First-principles data

formula & symmetry & system & method & remark & ΔEf [eV] \\
\hline
Ti3VO8 & #12 & neutral point defect Vac(O) (site 1 of 3), 36-atom cell, from the pure elements & DFT-PBEsol & - & 4.38 \\
ordered Mg0.2Zn0.8O & #160 & neutral point defect V(Zn) (site 1 of 4), 30-atom cell, from the pure elements & DFT-PBE & - & 5.31 \\
Hf2ZrTiO8 & P2 & neutral Zr-on-Hf antisite (site 2 of 2), 36-atom cell, from the pure elements & DFT-PBEsol & doubtful & 0.42 \\
CdHgZn2S4 & #156 & neutral point defect Cd(Zn) (site 1 of 2), under +2.4% of biaxial strain in the (0001) plane, 32-atom cell, from the pure elements & AM05 & doubtful: it includes the strain energy of another functional's geometry & 0.06 \\